First-principles data

45 nm of Si with 5.3×10²⁰ cm⁻³ P on 1×10¹⁸ cm⁻³ In, after 0.001 s at 1250 °C by r2SCAN solubility by mass action in a pair-diffusion simulation → surface active concentration C_act 32.6 10¹⁹ cm⁻³
intermetallic TaNbMo(010) slab (Fmm2, orthorhombic) by r2SCAN → specific surface energy 2.56 J/m2
Tl2AgPS4 (C222, orthorhombic) by rev-vdW-DF2 → formation energy from the elements -0.34 eV per atom
GeMe3(NHMe), 120 °C by our DFT code (PBE-D3) → saddle-point energy on oxide 0.07 eV, reaction energy on oxide -0.57 eV, common logarithm of the selectivity for the oxide surface 10.0
SnSe, doped with 10^18.93 cm⁻³ Na, grown at 345 °C with anion share 1 by HSE (33% exact exchange) defect energies in mass action → log₁₀ of the valence-band hole concentration in cm⁻³ 18.94, compensating charge density (log10 of the value in cm⁻³) 13.7, solute supersaturation Δμ -0.0172 eV
Ti2Nb4O2N5 (P-3m1, trigonal) by r2SCAN → mass density 6.78 g/cm^3, decomposition energy ΔE_d (compound minus competing phases) 54 meV atom⁻¹, cohesive energy 6.81 eV per atom, N(E_F) 0.35 per eV per atom
negatively charged NV center with a back tin atom in cubic SiC strained by (−2%, −2%, −2%) by VASP (PBE) → D_ZFS 1711 MHz, rhombic zero-field splitting parameter E 32.2 MHz, isotropic hyperfine coupling of ¹³C at C1 79.3 MHz, electron–nuclear dipolar coupling b for the ¹³C nucleus at C1 20.4 MHz
barium palladium germanide BaPd2Ge2 (I4/mmm, tetragonal) by r2SCAN+rVV10 → mass density 7.57 g/cm^3, decomposition energy ΔE_d (compound minus competing phases) 20 meV atom⁻¹, cohesive energy 4.54 eV per atom, N(E_F) 0.58 per eV per atom
SmPtGe (Pnma), (101) surface by r2SCAN → electron work function 2.99 eV
homoepitaxial Pd(100) film grown at 325 K and 0.02 ML/s by PBE → E_diff (terrace) 0.730 eV, step-down diffusion barrier 0.856 eV
LiAl2PN4 (I-42m) by r2SCAN → formation energy from the elements -1.29 eV per atom
intermetallic NdPt2Sn (P6_3/mmc, hexagonal) by LDA (remark: 4f moments left out) → net magnetic moment μ 0.00 μ_B/atom
intermetallic Ho2IrPt (P4/mmm, tetragonal) by r2SCAN (remark: 4f moments left out; the magnetic order is undecided) → largest local moment 0.23 μ_B, saturation magnetic polarisation J_s 0.00 T, magnitude of the spin polarization at the Fermi level 0.0 %, ferromagnetic stabilization energy relative to the lowest competing magnetic order -2 meV per magnetic atom
10^17 cm⁻³ Na-doped Cu2O from growth at 450 °C and anion share 0.5 by VASP (PBEsol) (remark: an upper limit) → compensating charge density (log10 of the value in cm⁻³) 12
F–Si–O–Si(NH)–NH2 dimer under −1% strain by VASP (PBE, half hole) → ΔBE(N 1s) 0.33 eV, Si 2p core-level shift of the left atom 2.12 eV
Y2Rh (I4/mcm), (100) surface by PBE → specific surface energy 0.94 J/m2
Ba3Ir2Ga (Cm) by r2SCAN → volume per atom 37.0 Å³/atom
calcium lanthanum copper silicide CaLa2Cu3Si3 (P-6m2, hexagonal) by r2SCAN → formation energy from the elements -0.59 eV per atom
sodium lithium chloride NaLiCl2 (R-3m, rhombohedral) by DD-RSH-CAM → calculated E_gap 9.19 eV
−2.5%-strained Pt/Co3/Zn2 heterostructure by PBEsol → strain energy of the magnetic and capping layers 1.82 J/m2
anion-first Ga4AsSb3/GaIn3As4 interface with GaIn3As4 under +0.6% strain by VASP (PBE) (remark: positive if it keeps its carrier in the second material) → valence band offset -0.441 eV, CB offset 0.434 eV
yttrium gallium chloride YGaCl (P-3m1, trigonal) by vdW-DF3-opt2 → mass density 4.50 g/cm^3, decomposition energy ΔE_d (compound minus competing phases) 2 meV atom⁻¹, N(E_F) 0.19 per eV per atom
rhombohedral indium oxide by r2SCAN → net magnetic moment μ 0.00 μ_B/atom
Cs2Pd7Sb2 (P321) by r2SCAN+rVV10 → net magnetic moment μ 0.00 μ_B/atom